DFT (r2SCAN) predicts that cubic Rb2Se(1 1 0) surface (17.2 Å thick film) has an ionization potential (IP) of 3.48 eV.

PBEsol+D3(BJ) predicts that a sheet of Bi3SbTe6 (space group Pm) (1 layer) has an ionization potential (IP) of 5.25 eV.